Computed values

With LDA, we obtain for a (11-20) slab of Ba1 Pd2 Sb2 Zr1 (P-3m1, No. 164) (9.1-Å-thick slab) a DOS within ~0.2 eV of EF of 0.433 states/eV per atom.

Calculations on a Be-for-Fe substitution in Fe2 Mn1 Si1 (Fm-3m, No. 225) (6.25% Be substitution) with PBEsol yield an a-axis length of 5.515 angstrom, an avg. dopant–NN distance (8 neighbors) of 2.362 angstrom and a ΔV/V (per-atom volumes) of -0.354 %.

Calculations on a (10-10) slab of Ca2 Cu3 Ga1 (P63/mmc, No. 194) (4.6-Å-thick slab) with PBEsol yield a γ_surf of 0.85 J/m^2.

With sX-LDA, we obtain for a slab cut parallel to the (010) plane of O5 Sr2 Zn3 (~8 Å thick, indexed on the ordered crystal's axes, outermost Zn replaced by Mg) a calculated Eg of 3.13 eV.

Calculations on a neutral vacant Te site (next to 1 Pt and 2 V) in a sheet of Pt1 Te6 V2 (supercell size: 27 atoms) with r2SCAN+D3(BJ) (remark: doubtful) yield a total magnetic moment per cell of 9.585 Bohr magnetons.

Calculations on a Hf-for-Ta substitution in Ni1 Ta3 (Pm-3n, No. 223) (site fraction 1/24) with r2SCAN yield an energy of substitution of -0.02 eV.

Calculations on a (010) slab of Cu1 K2 Nb1 Se4 (Fddd, No. 70) (13.4-Å-thick slab) with HSE06 yield a calculated Eg of 2.15 eV.

With LDA, we obtain for a (100) slab of Bi1 Ca2 O1 Sb1 Sr2 (I4mm, No. 107) (4.8-Å-thick slab) (remark: doubtful: it includes the strain energy of another functional's geometry) a γ_surf of 0.90 J/m^2.

With HSE06, we obtain for Cr1 Ir2 (Cmcm, No. 63) a DOS within ~0.2 eV of EF of 0.545 states/eV per atom.

Calculations on a (110) slab of Li4 O5 U1 (I4/m, No. 87) (4.7-Å-thick slab) with PBEsol yield a γ_surf of 0.58 J/m^2.

Calculations on Ge3 Se3 Sn1 Te1 (Cm, No. 8) with r2SCAN yield a closest atom–atom distance of 2.565 angstrom.

With r2SCAN, we obtain for a (110) slab of Fe1 Pt1 Sc2 (P4/mmm, No. 123) (11.2-Å-thick slab) a DOS within ~0.2 eV of EF of 0.653 states/eV per atom, a spin polarization near EF of -10.25 % and a max. atomic spin moment ms of 2.859 Bohr magnetons.

Calculations on a (101) slab of CdO (cadmium monoxide) (I4/m, No. 87) (10.4-Å-thick slab) with PBEsol+D3(BJ) yield a γ_surf of 0.82 J/m^2. When CdO (Fm-3m) is measured, the mean surface energy is 0.5 J/m² (rough surface enthalpy from heat of dissolution of powder, heat of solution calorimetry).

Calculations on a (100) slab of Hg2 Mg1 Se5 Zn2 (I-4m2, No. 119) (4.2-Å-thick slab) with HSE06 yield a mean distance to the closest neighbouring atom of 2.464 angstrom, a vertical distance between the film's topmost and bottommost nuclei of 2.904 angstrom and a closest atom–atom distance of 2.379 angstrom.

Calculations on a Si-for-Ga substitution (site 1 of 2) in Ga2 In5 P7 (R3m, No. 160) (site fraction 1/6) with HSE06 yield a calculated width of the largest electronic gap close to EF of 0.552 eV and a calculated highest occupied to lowest unoccupied eigenvalue gap of 0.000 eV.

Calculations on neutral antisite As on the In sublattice (next to 4 P) in As3 Ga5 In3 P5 (Pmm2, No. 25) (supercell size: 32 atoms, reference: pure elements) with MACE-MPA-0 (machine-learned potential) yield a ΔEf of 1.51 eV.